r2SCAN+U run on Ni3Mn3V4O16 (space group C2), (130) surface finished: surface energy = 0.96 J/m²
r2SCAN+rVV10 run on BiTe2(11-21) slab (space group P-3m1) (remark: perhaps lowered by a distortion) finished: surface energy = 0.23 J/m²
r2SCAN+rVV10 run on antiperovskite La3InO (space group Pm-3m), (111) surface finished: surface energy = 1.18 J/m²
r2SCAN run on LiSrLa3ZnSb2O12(2 0 1) slab (space group P21) finished: surface energy = 1.13 J/m²
r2SCAN+rVV10 run on In2AsP (space group I-42d), (102) surface finished: surface energy = 0.77 J/m²
r2SCAN run on W2ReFeB3(1 3 0) slab (space group Cmcm) finished: surface energy = 2.56 J/m²
r2SCAN run on Zr9O2N4(11-20) slab (space group P-3c1) finished: surface energy = 2.37 J/m²
r2SCAN+rVV10 run on Cd29In2Se24S8(1 1 0) slab (space group P-42m) (remark: may be polar) finished: surface energy = 0.55 J/m²
r2SCAN run on CALYO(1 1 0) slab (space group I4mm) finished: surface energy = 1.48 J/m²
r2SCAN run on W4Mo(1 0 3) slab (space group I4/mmm) finished: surface energy = 3.76 J/m²
r2SCAN run on CrB-type titanium monoboride(0 1 0) slab finished: surface energy = 2.06 J/m²
r2SCAN run on BeAl2SnN4 (space group I-42m), (111) surface (remark: may be polar) finished: surface energy = 2.51 J/m²